First-principles data

Compound; Case; Theory; Shortest bond from adsorbate O to surface Ir [Å]; Shortest bond from adsorbate C to surface Ir [Å]; Longest O-C bond length within the adsorbate [Å]; O-H bond length within the adsorbate [Å]
COOH on F/Ir(111) at an F precoverage of 11.6 atoms/nm²; slab area 1.03 × 10⁻¹⁴ cm² per cell; rev-vdW-DF2; 2.11; 2.02; 1.29; 1.00